Simulation summary

With r²SCAN+rVV10, we obtain for the band of the bend of OH bonded to Ga (the lower in wavenumber of 2 such; one mode per cell) at the reacting site before the step O-HfCl3* + H2O → O-HfCl2(OH)* + HCl (earlier: HfCl4 binds at O-H and loses Cl as HCl) on amorphous InGaZnO4 with 6.9 OH per nm² (1.2 nm² cell) (remark: not checked against measurements; one small patch, and a learned potential made the glass; other bonds also changed, which the equation doesn't show) an infrared intensity (per cell, field normal to the surface) of 15 km/mol. Calculations on the band of the Si-O stretch of OH bonded to Si (mixed with the motion of the slab's own bonds; the higher in wavenumber of 2 such; one mode per cell) at the reacting site after the step O-H* + SiH3(NiPr2) → O-SiH3* + HNiPr2 on α-cristobalite SiO2(101) with 4.9 single silanols per nm² (1.6 nm² cell) with rev-vdW-DF2 (remark: not checked against measurements; another conformer than in r2SCAN+rVV10; the product may have lower forms) yield an infrared intensity (per cell, field normal to the surface) of 46 km/mol. With GGA-PBEsol, we obtain for the band of the antisymmetric Ge-H stretch of GeH2 bonded to two Ge (one mode per cell) at the reacting site after the step Ge2H6(g) → Ge2H5* + H* (at neighbouring atoms of two dimers in one row (bare Si and bare Ge)) on clean, 2×1-reconstructed (001) face of silicon (2.4 nm² cell) (remark: not checked against measurements; the product may have lower forms) an infrared intensity (per cell, field normal to the surface) of 0.5 km/mol. Calculations on the band of the rock of CH3 bonded to Si (mixed with the antisymmetric Si-C stretch of CH3 bonded to Si; the 3rd highest in wavenumber of 3 such; 3 modes per cell) at the reacting site after the step SiMe3Cl → SiMe3* + Cl* on m-HfO2(-111) surface without adsorbates (1.3 nm² cell) with GGA-PBEsol (remark: not checked against measurements; the product may have lower forms; rough, from few k-points) yield an infrared intensity (per cell, summed over both in-plane directions) of 12 km/mol.